DFT results

1. tetragonal MnNiPtAl [I-4m2, no. 119]: r2SCAN + spin-orbit coupling orbital moment μL of Mn for spins parallel to the c axis 0.031 μB, orbital moment μL of Ni for spins parallel to the c axis 0.029 μB, orbital moment μL of Pt for spins parallel to the c axis 0.050 μB, orbital moment μL of Al for spins parallel to the c axis -0.006 μB, local orbital moment on Mn for spin quantisation along the a axis 0.023 μB, local orbital moment on Ni for spin quantisation along the a axis 0.020 μB
2. monoclinic Cs₂CrNp₂S₆ [C2/m, no. 12]: r2SCAN+rVV10 calculated direct band gap 0.43 eV
3. orthorhombic IrZn₂ [Cmcm, no. 63]: DFT (r2SCAN) zz component of the Ir electric-field-gradient tensor in its principal axis system -16.1 ×10²¹ V/m², quadrupole asymmetry parameter for iridium 0.14, Ir quadrupolar coupling magnitude 317 MHz, highest nuclear quadrupole resonance frequency of iridium 159 MHz
4. orthorhombic LiZn(CO₃)(OH) [Pmn2₁, no. 31], at 300 K: DFT (r2SCAN) lattice thermal conductivity along the a axis 9.8 W m-1 K-1, phonon thermal conductivity along b 5.7 W m-1 K-1, κL,c 4.5 W m-1 K-1
5. hexagonal Sc₃Ir₃Ge₂Si [P-62m, no. 189]: DFT (r2SCAN) zz component of the Ir electric-field-gradient tensor in its principal axis system 10.2 ×10²¹ V/m², quadrupole asymmetry parameter for iridium 0.16
6. orthorhombic YFeC [Imma, no. 74]: r2SCAN + spin-orbit coupling orbital moment μL of Y for spins parallel to the c axis -0.026 μB, local orbital moment on Fe for spin quantisation along the a axis 0.048 μB
7. tetragonal Pd₇AuSe₂ [I4/mmm, no. 139]: DFT (r2SCAN) zz component of the Au electric-field-gradient tensor in its principal axis system 0.87 ×10²¹ V/m², quadrupole asymmetry parameter for gold 0.00, Au quadrupolar coupling magnitude 11.5 MHz, highest nuclear quadrupole resonance frequency of gold 5.74 MHz
8. huntite (CaMg₃(CO₃)₄), at 600 K: DFT (r2SCAN) frequency below which phonons contribute 50% of κL in 100 nm grains 119 cm-1